Task: estimate the HSE06 result for Pd5Cu4 in No. 139 (+1% equibiaxial strain in (100)).
Answer: volume 13.9 Å3/atom

Q: What does mBJ give for SiC2N4 in Pn-3m?
A: The calculated energy band gap is 5.87 eV.

Q: What does r2SCAN give for BaYPt4 in F-43m?
A: The density of states within about 0.2 eV of the Fermi energy is 0.689 states/eV per atom.

Task: estimate the HSE06 result for ordered Cd0.5Hg0.5S in No. 160 (+1.5% equibiaxial strain in (10-10)).
Answer: calculated energy band gap 0.99 eV

Q: What does r2SCAN+rVV10 give for VPtGa in No. 194 (remark: not the ground state; doubtful)?
A: The formation enthalpy is -0.51 eV/atom.

Q: What does r2SCAN give for Ni2PdIn4 in R-3m?
A: The bulk modulus is 95 GPa.

Task: estimate the PBEsol+SOC result for Sc5CoGa4 in No. 123 (-1% equibiaxial strain in (001)).
Answer: density of states within about 0.2 eV of the Fermi energy 0.447 states/eV per atom, highest spin moment of any atom 0.765 μ_B and highest atom-resolved orbital moment m_L in absolute value 0.036 μ_B

Task: estimate the EAM (force field) result for L12 Cu3Ag in Pm-3m.
Answer: G_VRH 20.07 GPa, Young's modulus E in the Hill approximation 56.67 GPa, c11 116.1 GPa, c12 102.9 GPa, c44 40.38 GPa and Poisson's ratio (Voigt–Reuss–Hill average) 0.412

Task: estimate the AM05 result for Cd2MoWO8 in No. 82 (remark: doubtful: it includes the strain energy of another functional's geometry).
Answer: formation enthalpy -1.76 eV/atom

Task: estimate the PBEsol result for Ge5Si4C in Imm2 (+1.5% biaxial strain in the (001) plane).
Answer: density of states within about 0.2 eV of the Fermi energy 0.086 states/eV per atom, elastic strain energy 4.054 meV per atom and mean biaxial stress (tension positive) 2.282 GPa

Task: estimate the HISS result for Mn4Pd8MgGaBi2 in C2/m.
Answer: density of states within about 0.4 eV of the Fermi energy 0.253 states/eV per atom, spin polarisation in the vicinity of the Fermi level -6.10 % and highest spin moment of any atom 4.582 μ_B

Q: What does TM give for AgSn2InTe4 in No. 74 (62% unlike-species pairs, Imma ordering)?
A: The density of states within about 0.4 eV of the Fermi energy is 0.420 states/eV per atom.

Task: estimate the evGW0@r2SCAN result for MgGa2S2Se2 in No. 1.
Answer: calculated lowest direct band-gap energy E_dir 3.944 eV

Task: estimate the r2SCAN result for Ag6GeSO8 in No. 141 (-0.5% equibiaxial strain in (001)).
Answer: strain perpendicular to the (001) plane 0.613 %

Q: What does PBEsol give for KNaTa2O6 in No. 38 (remark: doubtful)?
A: The CBM effective mass is 0.39 mₑ.

Task: estimate the SevenNet-0 (machine-learned potential) result for ordered Ta0.5Nb0.5Pt7 in No. 2 (remark: without LO-TO splitting).
Answer: ω_max(Γ) 150 1/cm